DFT results

| crystal | theory | remark | result |
|---|---|---|---|
| LaSeF(10-10) (P63/mmc) on an YSF(10-10) (P63/mmc) substrate | r2SCAN+rVV10 | - | ideal work of separation 0.712 J/m²; minimum interfacial distance 2.22 angstrom; interfacial dipole energy -0.550 eV |
| CuGaS2(110) (I-42d)/ZnS(110) (F-43m) junction | r2SCAN+rVV10 with HSE06 band edges | - | VBO (CuGaS2 relative to ZnS) 0.921 eV; CBO (CuGaS2 relative to ZnS) -0.300 eV |
| P213 CoSi(110) on F-43m CdSe(110) | r2SCAN+rVV10 | this method failed a lab check: work of separation | ideal work of separation 1.11 J/m² |
| RuAl(110) (Pm-3m) on a K2S(111) (Fm-3m) substrate, coincidence cell 3 | r2SCAN+rVV10 | this method failed a lab check: work of separation | ideal work of separation 0.469 J/m² |